First-principles data

compound	space group	case	method	remark	result
SiClF(CH3)2 + HF → SiClF2CH3 + CH4 (gas-phase protonolysis)	-	-	transition-state theory with Eckart tunneling on ωB97M-V//ωB97X-D3(BJ)	this method missed its lab check on rates	log10 of the reaction probability per collision (100 °C, high-pressure limit) -23.8; log10 of the reaction probability per collision (200 °C, high-pressure limit) -19.8; log10 of the reaction probability per collision (300 °C, high-pressure limit) -17.1; log10 of the reaction probability per collision (400 °C, high-pressure limit) -15.2
initially unpassivated GaAs(110) with chlorine adsorbed to an areal density of 3.0 atoms/nm²	-	removal of one surface atom as GaCl(g), 1.35 nm^2 surface supercell	HSE06//r²SCAN+rVV10	not checked against measurements; a rebuilt layer, which a real surface needn't reach; an upper bound	removal energy (at the easiest site found, with any ligands taken from the surface) 2.22 eV
AlRu	#221	interstitial bromine diffusion, exposed to HBr and H2 at 1 bar each, extrapolated from infinite dilution, ignoring compound formation	r²SCAN + harmonic transition-state theory	not checked against measurements; the small cell strains the interstitial, raising its energy; the small cell strains the saddle, raising its energy	log10 of the permeability in atoms/(m s) (100 °C) -95.2; log10 of the permeability in atoms/(m s) (400 °C) -45.2; log10 of the permeability in atoms/(m s) (800 °C) -21.9
reaction Si3H8* → SiH3SiH2* + SiH3* on Si-terminated MnP-type RhSi(011) (axes b < a < c) precovered with 4.4 CH2CHCH2 per nm²	-	cell cross-section 1.58 nm^2	r²SCAN+rVV10//rev-vdW-DF2	not checked against measurements; the layer rearranges into a higher form than its reference, and a lower one may exist	reaction energy (each species adsorbed separately) -1.63 eV
bare Pt(111) substrate	-	ordered monolayer of the carboxylic acid C5H10O2 (R-COOH → RCOO* + ½ H2, R = butyl), grafting density 3.75 molecules/nm², 1 per simulation cell	optB88-vdW on rev-vdW-DF2 geometries	not checked against measurements; noisy by about 0.05 eV	work function of the uncoated surface 6.00 eV
N2OSi2	-	recoil event initiated on the nitrogen sublattice, 200-atom sinoite supercell with a > b > c at 0 K, struck atom 3-fold coordinated by Si, momentum along [-0.17 1 -0.64], at 54° to the direction of a bonded atom, initial line of flight passing 1.4 Å from the Si atom 1.0 Å ahead	r²SCAN molecular dynamics	this method missed its lab check in oxides	threshold displacement energy (for any lasting damage) 16.4 eV
monoclinic HfO2	P21/c	Al on Hf's site next to Lu on Hf's site, charge -1, spin 1/2, about C1 symmetry, nucleus: O with 3 Hf at 2.10 to 2.15 Å and 1 O at 2.18 Å, 2.18 Å from the atom with the most spin	DD-PBE0 on HSE06 geometries	this charge is never the stable one	isotropic ¹⁷O hyperfine coupling a -67.4 MHz; axial ¹⁷O hyperfine coupling b (A∥ = a + 2b) -67.5 MHz; quadrupole coupling eQVzz/h of ¹⁷O -5.73 MHz; net spin on the atom (in its Voronoi cell) 0.408 electrons
glassy SnO2	-	one N2 molecule, deepest energy well in a single cell, centered 2.63 Å from the closest atom of the undisturbed matrix, with a closest contact of 2.61 Å between N and O	r²SCAN+rVV10	not checked against measurements; a learned potential made the glass; for the intact gas, which may also react with the glass	solution energy (from the free gas, negative if bound) -0.06 eV; zero-point correction to the solution energy 0.05 eV
reaction Cu(cyclo[CH2CH2CHCHCH2CHCHCH])(hfac)* → Cu(hfac)* + cyclo[CH2CH2CHCHCH2CHCHCH]* on Al/Cu-terminated θ-CuAl2(101)	-	hfac: hexafluoroacetylacetonate	harmonic transition-state theory on optB88-vdW//rev-vdW-DF2	the same calculation in rev-vdW-DF2 missed its lab check on barriers	log10 of the backward rate constant in s⁻¹ (300 °C, per site at unit coverages) 7.1
the reaction C2H2* → 2 CH* on Ru/Si-terminated CsCl-type RuSi(110) precovered with 14.4 Si per nm²	-	0.97 nm² cell	harmonic transition-state theory on rev-vdW-DF2	this method missed its lab check on clean surfaces' barriers; the surface itself rearranges; an adsorbed state may be short-lived; the barrier may be too high, as the path starts above the reactants' lowest state	log10 of the forward rate constant in s⁻¹ (200 °C) -6.1; log10 of the forward rate constant in s⁻¹ (300 °C) -2.7; log10 of the forward rate constant in s⁻¹ (400 °C) -0.2; log10 of the backward rate constant in s⁻¹ (300 °C, per site at unit coverages) -12.1
H2SO4-facilitated splitting of the Si–N linkage of SiF3-NHSiH3 (a molecular model of silicon nitride) by water in aqueous media	-	3 more waters included explicitly, 1 mol dm⁻³ etchant with its components already associated, proceeds associatively	LC-ωPBE-D3(BJ)/SMD//B3LYP-D4	this method missed its lab check	Gibbs energy of the first intermediate relative to the separated reactants (adduct, 25 °C) 35.6 kJ/mol; Gibbs energy of the second transition state relative to the separated reactants (H transfer, 25 °C) 34.6 kJ/mol; Gibbs energy of the second intermediate relative to the separated reactants (adduct, 25 °C) -10.7 kJ/mol; Gibbs energy of the third transition state relative to the separated reactants (Si-O forms and H transfer, 25 °C) 11.8 kJ/mol; Gibbs energy of the third intermediate relative to the separated reactants (adduct, 25 °C) -27.3 kJ/mol
a shorted capacitor of polar (Pca21) Hf0.5Zr0.5O2 (111) between Rh(111) electrodes	-	6 cation planes thick, ordered alloy, fcc Rh strained to fit the film, abrupt single-domain model, polarization counted from cubic fluorite, with 1 O removed for each outermost cation at its top interface, polarized toward the top interface	PBEsol with a finer k-mesh on r²SCAN+rVV10 geometries	the same calculation in HSE06 missed its lab check	electron barrier (interface that the polarization points away from) 1.66 eV; electron barrier (interface that the polarization points toward) 1.17 eV; hole barrier (interface that the polarization points away from) 2.34 eV; hole barrier (interface that the polarization points toward) 2.83 eV
non-crystalline Ta72N18O10	-	prepared by the melt-quenching technique	PBEsol	a learned potential made the glass	density of states at the Fermi level 0.55 states/(eV atom)
hydroxylated hexagonal La2O3(0001), with 10.0 OH per nm²	-	band of the rock of CH3 bonded to Si (the higher in wavenumber of 2 such; 3 modes per cell) at the reacting site after the step O-H* + SiMe3(NMe2) → O-SiMe3* + HNMe2, 1.2 nm² cell	rev-vdW-DF2	such values missed their lab check in r2SCAN+rVV10; one of several forms of this termination; the product may have lower forms	harmonic wavenumber (intensity-weighted mean) 818 cm-1
amorphous In-Ga-Zn oxide (In:Ga:Zn = 3:2:1)	-	In atom (bonded to 5 O; 2.49 Å from the defect) at interstitial H (charge -1; as a hydroxyl; nearest metals Ga at 2.3 Å, In at 2.5 Å, Ga at 2.5 Å, In at 2.6 Å and In at 2.9 Å)	r²SCAN	not checked against measurements; a learned potential made the glass; metals trap two of the electrons, and in HSE06 such forms are almost never as stable as charge +1; includes a lasting rearrangement of the glass; without the cell's charged background, about 0.2 eV higher per unit of positive charge; with the core hole its sign may differ	initial-state In 1s binding-energy shift (relative to its element's mean in the defect-free film) -0.18 eV; initial-state In 1s binding-energy shift (relative to the same atom without the defect) 0.31 eV
ZrF4 in the amorphous phase	-	reaction Zr* + 4 F* + 2 Ga(NMe2)3(g) → Zr vacancy + ZrF2(NMe2)2(g) + 2 GaF(NMe2)2(g) at a top Zr atom (originally bonded to 6 F), 1.39 nm^2 surface supercell	RPBE//r²SCAN+rVV10	r2SCAN+rVV10 missed its lab check on which materials etch; one site of one small amorphous model	overall reaction energy per atom removed 2.00 eV
cleavage of Si2Cl6* to 2 SiCl3* on Si-terminated tetragonal MoSi2(112) at 12.1 nm⁻² F precoverage	-	cell cross-section 1.24 nm^2	RPBE//rev-vdW-DF2	the surface itself rearranges; may include a further rebuilding of the surface; only an estimate, as no saddle converged; the reactant is unbound in this method, so this means little	activation barrier from the adsorbed reactant 2.40 eV
TeZn	#216	interstitial hydrogen at the 30° Shockley partial with an zinc core, Burgers vector 1/6⟨112⟩, line along ⟨110⟩, glide plane (111), core structure: glide set, unreconstructed, one defect per 17.3 Å of line	r²SCAN	-	distance from H to its nearest atom (in the bulk, charge +1) 1.69 Å; Löwdin charge of H (in the bulk, charge +1) -0.10 e
bare Rh(111) substrate	-	ordered monolayer of the thiol C6H6S (R-SH → RS* + ½ H2, R = phenyl), grafting density 4.6 molecules/nm², 2 per simulation cell	rev-vdW-DF2	-	mean number of bonds to the surface 3 per molecule; mean bond length from the molecule's S to the surface's Rh 2.28 Å
cubic diamond (C)	-	Al_{C}-B_{C} associate, charge +1, spin 1/2, about Cs symmetry, nucleus: Al with 3 C at 1.80 to 1.84 Å and 1 B at 1.92 Å, part of the defect, 1.84 Å from the atom with the most spin	HSE06	probably depends on the cell's size	net spin on the atom (in its Voronoi cell) 0.048 electrons; net s spin on the atom (in its PAW sphere) -0.006 electrons; net p spin on the atom (in its PAW sphere) 0.046 electrons; net d spin on the atom (in its PAW sphere) 0.022 electrons
Sr3Ti2O7 in the Ruddlesden-Popper structure	-	(001) film clamped to the lattice of SrRuO3, space group I4/mmm, the ideal Ruddlesden-Popper cell's axes a ≤ b	PBEsol	the same calculation in r2SCAN+rVV10 missed its lab check; r2SCAN+rVV10 missed a lab check of how strain shifts anatase's soft mode	soft-mode share of the ionic permittivity along a 0.86; soft-mode share of the ionic permittivity along b 0.86
Y,Mo:HfO2, orthorhombic Pbcn, 6.25% Y + 3.12% Mo on cation sites	-	fully relaxed, single Hf29Y2MoO64 SQS	r²SCAN	not checked against measurements	energy relative to the polar Pca21 phase 20.3 meV per formula unit
bare CoSi2(111), ending in a Si-Co-Si trilayer	-	surface Co atom (bonded to 7 Si, and to I of the adsorbate; 0.5 Å below the adsorbate-free surface's top heavy atom; one of 3 alike) beside intact adsorbed SiI4, coverage 0.91 per nm²	r²SCAN ΔSCF on r²SCAN+rVV10 geometries	its lab check passed, but had no case like this; at best metastable, as a reacted form is lower	core-level Co 2p3/2 binding-energy shift (relative to the substrate's own line) -0.27 eV; initial-state part of the Co 2p3/2 shift (relative to the substrate's own line) -0.12 eV; final-state (screening) part of the Co 2p3/2 shift (relative to the substrate's own line) -0.15 eV
outward diffusion of C at the stepped Ru(10-15) surface	-	1.0 C atoms/nm², from its most stable site 2.15 to 4.3 Å deep to that up to 2.15 Å deep	r²SCAN+rVV10 + harmonic transition-state theory on rescaled rev-vdW-DF2 geometries and vibrations	the same calculation in rev-vdW-DF2 missed its lab check	log10 of the rate constant in s⁻¹ (200 °C) -4.0; log10 of the rate constant in s⁻¹ (300 °C) -1.1; log10 of the rate constant in s⁻¹ (400 °C) 1.0
α-PbO2-type TiO2 with 1 La for Ti and 1 P for Ti in 16 formula units	-	lowest arrangement found, stress-free	r²SCAN+rVV10	this method missed its lab check; the rutile cell is partly reconstructed; the rutile cell can't hold a distortion that may lower it; the α-PbO2-type cell is partly reconstructed; these methods wrongly put other TiO2 phases below rutile; the α-PbO2-type cell's phonons weren't tested	energy relative to the rutile phase -65.5 meV per formula unit
a-InZnO (In:Zn = 1:1)	-	Zn atom (bonded to 4 O; 3.52 Å from the defect) at an O vacancy (charge 0; the missing O was bonded to 1 In and 2 Zn; nearest metals Zn at 1.4 Å, Zn at 1.7 Å, In at 1.9 Å, Zn at 3.4 Å and Zn at 3.5 Å)	HSE06 on r²SCAN geometries	such values missed their lab check; a learned potential made the glass	quadrupole coupling C_Q of ⁶⁷Zn 24.7 MHz
amorphous InGaZnO4 of low density (5.53 g/cm³)	-	O atom (bonded to 2 Ga and 1 Zn; 3.50 Å from the defect) at an O vacancy holding two H (charge 0; as two H on metals; the missing O was bonded to 3 In and 1 Ga; nearest metals Ga at 1.9 Å, In at 2.3 Å, In at 2.4 Å, In at 2.8 Å and Zn at 3.3 Å)	LAK on r²SCAN geometries	such values missed their lab check; a learned potential made the glass; includes a lasting rearrangement of the glass	quadrupole coupling C_Q of ¹⁷O 4.52 MHz
amorphous In-Ga-Zn oxide (In:Ga:Zn = 3:1:1)	-	O atom (bonded to 3 In at 2.05 to 2.07 Å), defect-free, quenched sample 5	LAK on r²SCAN geometries	such values missed their lab check; a learned potential made the glass	quadrupole coupling C_Q of ¹⁷O 5.01 MHz
NiAl(100) slab with one Sc atom substituted at the Ni site 4.3 Å below its Al-terminated surface	-	-	RPBE on rescaled rev-vdW-DF2 geometries	the same calculation in rev-vdW-DF2 missed its lab check on pure metals; the clean slab may be magnetic	substitution energy (Sc taken from solid Sc, Ni returned to ferromagnetic solid Ni) 2.06 eV
a-InGaO (In:Ga = 1:5)	-	O atom (bonded to 3 Ga; 3.41 Å from the defect) at interstitial H (charge -1; as a hydroxyl; nearest metals Ga at 2.6 Å, In at 2.7 Å, Ga at 2.8 Å, Ga at 3.1 Å and Ga at 3.2 Å)	r²SCAN	such values missed their lab check; a learned potential made the glass; metals trap two of the electrons, and in HSE06 such forms are almost never as stable as charge +1; includes a lasting rearrangement of the glass	quadrupole coupling C_Q of ¹⁷O 6.07 MHz; field-gradient asymmetry η 0.32
α-AlF3(01-12) decorated with a single added AlF3 unit	-	reaction Al* + 3 F* + THF(g) → AlF3(THF)(g) at the added Al atom (originally bonded to 5 F), 1.92 nm^2 surface supercell	r²SCAN+rVV10	not checked against measurements	overall reaction energy per atom removed 1.70 eV
In-Ga-Zn oxide (amorphous, 5:1:6 metal atomic ratio)	-	O atom (bonded to 3 In and 1 Zn at 2.02 to 2.18 Å), melt-quench model no. 6, without defects	r²SCAN with semicore states	such values missed their lab check; a learned potential made the glass	quadrupole coupling C_Q of ¹⁷O 2.05 MHz